Calculated properties

GaBa₂O₄ (space group I4/mmm, no. 139) by vdW-DF2 => heat of formation -2.46 eV/atom
Au₄AgMg₂ (space group I4/mmm, no. 139) by r²SCAN+rVV10 => heat of formation -0.30 eV/atom
Y₂Te₃ (space group R-3c, no. 167) by PET-MAD-S 1.6 (machine-learned potential) => heat of formation -1.68 eV/atom
NbPt2Se4Te2 (space group C2/m) by DFT-HSE06 (remark: doubtful: it includes the strain energy of another functional's geometry) => heat of formation -0.37 eV/atom
AlGaInP₃ (space group Cm, no. 8) by DFT-HSE06 => heat of formation -0.52 eV/atom
AuBa (space group R-3m, no. 166) by DFT (LDA) => heat of formation -0.59 eV/atom
V₂MgTe₄ (space group C2/m, no. 12) by vdW-DF2 => heat of formation -0.43 eV/atom
AlGa₂CdLa (space group I-4m2, no. 119) by DFT-PBEsol => heat of formation -0.48 eV/atom
TaLuO₄ (space group P2/c, no. 13) by r²SCAN+D3(BJ) => heat of formation -3.56 eV/atom
Sn₃Ge₃Si₄ (space group R3m, no. 160) by DFT-PBEsol => heat of formation 0.10 eV/atom
MnCaF₆ (space group R-3m, no. 166) by DFT-PBEsol => heat of formation -2.92 eV/atom
PbFCl-type SrFI by DFT (LDA) => heat of formation -3.19 eV/atom
orthorhombic MgGeN₂ by DFT-PBEsol => heat of formation -0.67 eV/atom
Mo₂STe₃ (space group P-3m1, no. 164) by DFT (LDA) (remark: doubtful: it includes the strain energy of another functional's geometry) => heat of formation -0.44 eV/atom
In₅As₃Sb₂ (space group Imm2, no. 44) by DFT-PBEsol => heat of formation -0.13 eV/atom
YSrBaAsO₆ (space group F-43m, no. 216) by DFT (LDA) => heat of formation -2.96 eV/atom